Computed values

Q: What does r²SCAN + a Boltzmann-Landauer line model give for a polycrystalline MnP-type NiSi interconnect line with a 1 nm nonconducting liner (trench twice as deep as wide, 295 K, diffuse walls, grains as long as the conductor is wide) (remark: not checked against measurements; some of the line model's inputs missed their lab checks; the comparison may favor copper; the grain boundaries' resistance may not be converged; the grain boundaries' resistance may depend on the cell)?
A: The R/R_Cu for a Cu reference with 2 nm liner at 10 nm trench width is 2.86, the R/R_Cu for a Cu reference with 2 nm liner at 20 nm trench width is 3.98 and the R/R_Cu for a Cu reference with 2 nm liner at 50 nm trench width is 4.78.